the reaction N2H4* → 2 NH2* on Ir(211) precovered with 9.1 NH per nm², 1.09 nm² cell / r2SCAN+rVV10//rev-vdW-DF2 (remark: the same calculation in rev-vdW-DF2 missed its lab check on clean surfaces' barriers; the barrier may be too high, as the path starts above the reactants' lowest state; the saddle has no imaginary mode on a rigid slab; the layer rearranges into a higher form than its reference, and a lower one may exist; the barrier may be too low, as DFT didn't follow the whole path; any barrier to entering the layer is left out) / transition-state energy referenced to the vapour-phase reactant -0.35 eV
gaseous SiMe4, name: tetramethylsilane / binary-encounter-Bethe (BEB) theory on G0W0 levels//ωB97X-D3(BJ) (remark: not checked against measurements) / electron-impact ionization rate constant (Maxwellian EEDF, Te = 2 eV) 2.9e-16 m³/s / electron-impact ionization rate constant (Maxwellian EEDF, Te = 3 eV) 2.8e-15 m³/s / electron-impact ionization rate constant (Maxwellian EEDF, Te = 5 eV) 2.1e-14 m³/s / electron-impact ionization rate constant (Maxwellian EEDF, Te = 10 eV) 1.1e-13 m³/s
wurtzite aluminium nitride, complex of substitutional Mg on the Al site and substitutional Zn on the Al site (Mg_Al–Zn_Al), charge +1, spin 3/2, about C1 symmetry, nucleus: Al with 4 N at 1.87 to 1.91 Å, 1.91 Å from the atom with the most spin / r2SCAN on HSE06 geometries (remark: the ground state is unsure; the isotropic part lacks core polarization) / ²⁷Al Fermi contact coupling A_iso -6.73 MHz / b(²⁷Al) = (A∥ − A_iso)/2 0.34 MHz
diamond cubic elemental silicon, complex of a substitutional Au atom and interstitial Cr (Au_Si–Cr_i), total magnetic moment 3 μB for q = 0 and 4 μB for q = -1 / hybrid DFT (HSE06) (remark: such energies were too low in their lab check) / vertical electron photoionization energy of the defect in charge state -1 0.23 eV / vertical optical emission energy, defect to valence band, charge -1 before capture 0.91 eV / vertical optical ionization energy, hole to the valence band, initial charge state 0 1.11 eV
extra Ni atom in borophosphosilicate glass with 3 B and 2 P per 14 Si, defect charge +1, ensemble average over cells / DFT (r2SCAN) (remark: the glass is a bond-switching model) / Bader charge of nickel (Ni) at the beginning of the diffusion hop 0.79 e / initial-state total magnetic moment for migration 1 μ_B / shortest interatomic distance to Ni in the initial state of migration 1.91 Å / strain energy of the glass in the initial state of migration 0.51 eV
amorphous In-Zn oxide (In:Zn = 2:1), In atom (bonded to 5 O; to 6 O without the defect; 2.44 Å from the defect) at an O vacancy holding one H (charge +1; as H on metal; the missing O was bonded to 4 In; nearest metals In at 1.9 Å, In at 2.1 Å, In at 2.4 Å, In at 2.6 Å and In at 3.3 Å) / DFT (r2SCAN) (remark: not checked against measurements; a learned potential made the glass; without the cell's charged background, about 0.2 eV higher per unit of positive charge; with the core hole its sign may differ) / initial-state In 1s core-level binding energy shift relative to the In average in the defect-free film 0.23 eV / initial-state In 1s core-level shift (CLS) from the same atom's binding energy in the pristine structure 0.28 eV
gaseous (CH2SiH3)2, name: 1,4-disilabutane / binary-encounter-Bethe (BEB) theory on G0W0 levels//ωB97X-D3(BJ) (remark: not checked against measurements) / σ_ion (total, electron impact, 12 eV) 0.211 Å² / σ_ion (total, electron impact, 15 eV) 2.11 Å² / σ_ion (total, electron impact, 20 eV) 5.87 Å² / σ_ion (total, electron impact, 30 eV) 11.0 Å² / σ_ion (total, electron impact, 50 eV) 14.4 Å² / σ_ion (total, electron impact, 70 eV) 14.8 Å²
one bromine atom introduced into the amorphous Ti37Al27C36 structure, in one cell, at the highest saddle of the easiest endless path, with nearby atoms Al 2.44, Al 2.53, Ti 2.55, Ti 2.56, Ti 2.86, Ti 3.25 Å away, without zero-point energy / PBEsol on rescaled r2SCAN geometries (remark: not checked against measurements; the chain of hops may not join up in DFT; for H in metallic glasses such barriers are mostly above the measured ones; a learned potential made the glass) / activation energy for permeation per atom relative to Br2 gas 2.43 eV